With r²SCAN-D4//PBE0-D3(BJ), we obtain for gaseous RhCl(CO)2 (10 Pa in 100 Pa of N2) (remark: not checked against measurements) a log10 of the equilibrium fraction of formula units that are monomers (100 °C) of -9.9, a log10 of the equilibrium fraction of formula units that are monomers (200 °C) of -6.3, a log10 of the equilibrium fraction of formula units that are monomers (300 °C) of -3.9 and a log10 of the equilibrium fraction of formula units that are monomers (400 °C) of -2.3.